DFT results

## the reaction NH* → H* + N* on Al/Co-terminated CoAl(110)
rev-vdW-DF2 results
remark: not checked against measurements
reaction energy at infinite separation of the adsorbed species: -0.18 eV

## bare molybdenum(110), reaction TaCl5 → TaCl4* + Cl* at a full inhibitor layer of (dimethylamino)trimethylsilane (bound by SiMe3(NMe2) → SiC5H14N* + ½ H2; 2.0 per nm²), cell footprint 1.54 nm²
r²SCAN+rVV10 results
remark: not checked against measurements; the inhibitors move aside, over an unknown barrier
reaction energy from the separated reactants to the adsorbed products: -4.27 eV

## OH-terminated amorphous TiO2 (4.1 OH nm⁻²), reaction [C4H10O3P]H* + HfCl4 → [C4H10O3P]HfCl3* + HCl at a full inhibitor layer of butylphosphonic acid (bound by BuPO3H2 + OH* → PC4H10O3* + H2O; 3.4 per nm²), cell footprint 1.46 nm²
rev-vdW-DF2//r²SCAN+rVV10 results
remark: not checked against measurements; one patch of a glass that a learned potential made
reaction energy from the separated reactants to the separated products: -0.55 eV

## SiC(CH3)(NCH3)2_ads → Me-amd_ads + Si_ads on the (10-11) face of Ru, Me-amd: N,N'-dimethylacetamidinate
r²SCAN+rVV10//rev-vdW-DF2 results
remark: not checked against measurements
reaction energy at infinite separation of the adsorbed species: -1.53 eV

## otherwise clean silicon (001)-(2×1) surface, reaction H* + H* → H2(g) (recombinative desorption) at facing atoms of two dimer rows (Si-H and Si-H), cell cross-section 2.36 nm² parallel to the surface
r²SCAN+rVV10 results
remark: not checked against measurements; a bare dimer is flat rather than buckled in some state; a state with two lone dangling bonds may have a lower, spin-polarized form; its electronic state is in doubt
reaction energy with products still adsorbed: 2.10 eV

## reaction (EtCp)* → cyclo[C(CHCH3)CHCHCHCH]* + H* on Al/Ir-terminated IrAl(110)
rev-vdW-DF2 results
remark: not checked against measurements
reaction energy at infinite separation of the adsorbed species: -0.41 eV

## SiH4* → SiH3* + H* on W(110)
r²SCAN+rVV10//rev-vdW-DF2 results
remark: not checked against measurements
reaction energy at infinite separation of the adsorbed species: -0.41 eV

## Co(0001) precovered with one monolayer of H in threefold fcc hollows, reaction BuSH → SH* + C4H9* (BuSH = butanethiol), cell footprint 0.84 nm²
rev-vdW-DF2//r²SCAN+rVV10 results
remark: not checked against measurements
reaction energy from the separated reactants to the adsorbed products: 1.10 eV

## RhHF5* → RhF5* + H* on Rh(111)
optB88-vdW//rev-vdW-DF2 results
remark: this method puts whole depositions too far uphill
reaction energy at infinite separation of the adsorbed species: -0.89 eV

## hydroxylated m-ZrO2(-111) slab carrying 4.5 bridging OH per nm², reaction Mo(MeCp)(CO)2(NO) → Mo(MeCp)(CO)(NO)* + CO (Mo(MeCp)(CO)2(NO) = dicarbonyl(methylcyclopentadienyl)(nitrosyl)molybdenum), cell footprint 1.33 nm²
HSE06-D3(BJ)//r²SCAN+rVV10 results
remark: not checked against measurements
reaction energy from the separated reactants to the adsorbed products: -0.63 eV
reaction energy from the separated reactants to the separated products: -0.41 eV
desorption energy of the gaseous by-product: 0.22 eV

## Pt(111) with 0.9×10¹⁴ cm⁻² F adsorbed on the terrace, etch step *PtF3 + *F → PtF4(g) (the Pt is an adatom, and takes F from the terrace), simulation cell with a 1.07 nm² cross-section parallel to the surface
RPBE//r²SCAN+rVV10 results
remark: not checked against measurements; its electronic state is in doubt
ΔE_rxn (to adsorbed products): -0.01 eV

## OH-terminated amorphous SiO2 (4.1 OH nm⁻²), reaction O-[C3H9Si]* + MoOCl4 → O-MoOCl3* + [C3H9Si]Cl at a full inhibitor layer of (dimethylamino)trimethylsilane (bound by SiMe3(NMe2) + H* → SiC3H9* + C2H7N; 2.8 per nm²), less one molecule per cell,, cell footprint 1.45 nm²
rev-vdW-DF2//r²SCAN+rVV10 results
remark: not checked against measurements; one patch of a glass that a learned potential made; the slab has a lower form
reaction energy from the separated reactants to the adsorbed products: -0.01 eV
reaction energy from the separated reactants to the separated products: 0.08 eV

## Ti(HBr)(NH)* formation from Ti(NH2)Br* on N/Ti-terminated TiN(100)
r²SCAN+rVV10//rev-vdW-DF2 results
remark: this method puts whole depositions too far uphill
reaction energy at infinite separation of the adsorbed species: 3.22 eV

## Cu2O(100) with 5.6 bridging OH per nm² (a model of copper's native oxide), reaction pyridine → C5H4N* + H* (by C-H scission), 1.43 nm² cell
optB88-vdW//r²SCAN+rVV10 results
remark: not checked against measurements
energy of the adsorbed products relative to the separated reactants, with surface annealing: -0.32 eV

## the reaction SiBr2N(CH3)2* → SiBrN(CH3)2* + Br* on Si-terminated Mo3Si(110)
r²SCAN+rVV10//rev-vdW-DF2 results
remark: not checked against measurements
reaction energy at infinite separation of the adsorbed species: -0.09 eV

## surface decomposition of SiHI* to SiH* + I* on the Si termination of TiSi2(111) in the C54 phase
RPBE//rev-vdW-DF2 results
remark: not checked against measurements
reaction energy at infinite separation of the adsorbed species: 0.08 eV

## CHNH* → CH* + NH* step on Si-terminated RhSi(011), MnP prototype, with b < a < c
rev-vdW-DF2 results
remark: not checked against measurements
reaction energy at infinite separation of the adsorbed species: 1.34 eV

## decomposition step of surface-bound cyclic C(CH2CH3)CH2CH2CH2CH to cyclic C(CH2CH3)CH2CH2CHCH plus adsorbed H on Ni/Si-terminated NiSi(111)
RPBE//rev-vdW-DF2 results
remark: not checked against measurements
reaction energy at infinite separation of the adsorbed species: -0.52 eV

## reaction C2* → 2 C* on Si-terminated tetragonal WSi2(112)
optB88-vdW//rev-vdW-DF2 results
remark: not checked against measurements; the surface itself rearranges
reaction energy at infinite separation of the adsorbed species: 0.17 eV

## AlClI* → AlI* + Cl* step on the Al-terminated γ-TiAl(110) slab
optB88-vdW//rev-vdW-DF2 results
remark: this method puts whole depositions too far uphill
reaction energy at infinite separation of the adsorbed species: 0.25 eV

## SiH2Cl* → SiHCl* + H* on the Si-terminated TaSi2(10-12) surface
r²SCAN+rVV10//rev-vdW-DF2 results
remark: not checked against measurements
reaction energy at infinite separation of the adsorbed species: -0.31 eV

## CH3NC(CH2)NCH3* decomposition to CH3NCCH2* + CH3N* on an Si-terminated IrSi(011) slab with axes labelled so that b < a < c
optB88-vdW//rev-vdW-DF2 results
remark: not checked against measurements
reaction energy at infinite separation of the adsorbed species: 0.34 eV

## surface reaction TaF5* + AlCl2* ⟶ TaF4* + AlCl2F* on the Al-terminated Al3Ta(110) slab
r²SCAN+rVV10//rev-vdW-DF2 results
remark: this method puts whole depositions too far uphill
reaction energy at infinite separation of the adsorbed species: -0.85 eV

## hydroxylated alpha-Al2O3 (0001) surface with 15.3 bridging OH groups per square nanometre, reaction OH* + EtSH → SEt* + H2O (surface group's replacement), cell cross-section 1.37 nm² parallel to the surface
RPBE//r²SCAN+rVV10 results
remark: not checked against measurements; the product isn't quite the equation's
reaction energy from separated reactants to separated products: 1.88 eV
pre-desorption reaction energy, from separated reactants to adsorbed products: 1.66 eV
desorption energy of the gaseous product: 0.22 eV